DFT results

Crystal & Space group & Method & Remark & Relative total energy (Pna21 phase taken as zero) [meV atom⁻¹] \\
\hline
magnesium silicon nitride (MgSiN₂) & #166 & PET-OMat-S+D3(BJ) (machine-learned potential) & - & 208.3 \\
Al2O3 & R-3 & LAK & doubtful: it includes the strain energy of another functional's geometry & 68.04 \\